Nb2O5 in non-crystalline form, reaction Nb-O + NH3 → Nb-NH2 + H-O of one molecule with one Nb-O bond, prior to adsorption, one representative bond of length 2.01 Å between the Nb to be attacked (bound to 5 O) and the leaving O (bound to 3 Nb, at 105° and 124° to the bond) / r2SCAN+rVV10 (remark: a learned potential made the glass) / QTAIM charge of the attacked Nb center 2.76 e / net atomic charge of the leaving O from Bader analysis -1.18 e